## elementary step Ni(cyclo-CCHCHCHCH)(CH2CHCH2)* → Ni(CH2CHCH2)* + cyclo-CCHCHCHCH* on NiAl(110) (Al/Ni-terminated)
rev-vdW-DF2 results
TS Ni···C distance (bond cleavage): 2.43 Å
absolute value of the transition-state imaginary frequency, frozen slab: 107 cm^-1
net charge on the adsorbate at the saddle point (Bader partitioning): -1.13 e
ΔZPE‡ (forward): -0.05 eV